Simulation summary

At the r²SCAN on r²SCAN+rVV10 geometries level, a surface Al atom (bonded to 5 O, and to F of the adsorbate; 1.9 Å below the adsorbate-free surface's top heavy atom) beside intact adsorbed TiF4 on Al₂O₃ (amorphous, 7.2 surface OH per nm²) (coverage 0.90 per nm²) (remark: one small patch, and a learned potential made the glass; the surface is metastable, as it has a lower form; partly dissociated, with a bond stretched by over 18%; a bond of the surface opens) shows a Bader charge on Al in the ground state of 2.52 e and a final-state Bader charge of Al, including the core-hole charge of 2.99 e.